According to GGA-PBEsol, a sheet of PbTe has an electron affinity of 3.37 eV.
At the HSE level, a 2D slab of GeSb2S4 (remark: doubtful) shows an electron affinity of 5.52 eV.
According to HSE, a 2D slab of arsenic tritelluride (As2Te3) (ε = +1.5% along the shortest lattice translation, zero transverse strain) has an electron affinity of 4.13 eV.
According to rVV10, a 2D slab of In3AlGa2Se6 (remark: doubtful) has an electron affinity of 4.80 eV.
At the RPBE level, a 2D slab of Bi3SbSe2Te4 (+1.5% equibiaxial in-plane strain) (remark: doubtful) shows an electron affinity of 4.79 eV.
At the DFT-LDA level, a 2D slab of molybdenum disulphide (MoS2) (-1.2% equibiaxial in-plane strain) shows an electron affinity of 4.04 eV.
At the GGA-PBE level, a 2D slab of BiSb3S3Te3 (+3% equibiaxial in-plane strain) (remark: doubtful) shows an electron affinity of 4.57 eV.
According to GGA-PBEsol, a 2D slab of SnSSe (remark: doubtful) has an electron affinity of 5.44 eV.
According to HSE, a 2D slab of bismuth chloride (BiCl3) (uniaxial strain of +0.8% in the sheet plane, transverse to the shortest primitive vector) has an electron affinity of 4.25 eV.
According to GGA-PBEsol, a 2D slab of GST124 (GeSb2Te4) (remark: doubtful) has an electron affinity of 4.17 eV.
According to GGA-PBE, a 2D slab of Sn4S3Se (+2.25% equibiaxial in-plane strain) (remark: doubtful) has an electron affinity of 3.33 eV.
According to GGA-PBEsol, a 2D slab of BiAsS3 (in the BiSbS3 lattice) has an electron affinity of 5.07 eV.
At the PW91 level, a sheet of W3MoSe8 shows an electron affinity of 3.75 eV.
At the GGA-PBE level, a 2D slab of arsenic(III) sulfide (As2S3) shows an electron affinity of 4.58 eV.
At the WC level, a 2D slab of BiSbSe3 (remark: doubtful) shows an electron affinity of 5.31 eV.
At the GGA-PBE level, a 2D slab of ZrSSe shows an electron affinity of 5.12 eV.
At the PBE+D2 level, a sheet of GeSb2Se4 (remark: doubtful) shows an electron affinity of 4.75 eV.
At the HSE level, a 2D slab of ZrSeTe (remark: doubtful) shows an electron affinity of 5.13 eV.
At the r²SCAN level, a 2D slab of GeSb2Se2Te2 shows an electron affinity of 4.58 eV.
At the DFT-LDA level, a sheet of Sn2S3Se (+2% biaxial strain in its plane) (remark: doubtful) shows an electron affinity of 5.55 eV.
At the GGA-PBE level, a sheet of MoSeTe (+2.4% biaxial strain in its plane) shows an electron affinity of 4.17 eV.
At the AM05 level, a 2D slab of molybdenum ditelluride (MoTe2) shows an electron affinity of 3.66 eV.
According to HSE06@PBE, a 2D slab of BiSbSe2Te (+2% equibiaxial in-plane strain) has an electron affinity of 4.89 eV.
At the r2SCAN+rVV10 level, a 2D slab of boron antimonide (BSb) shows an electron affinity of 4.23 eV.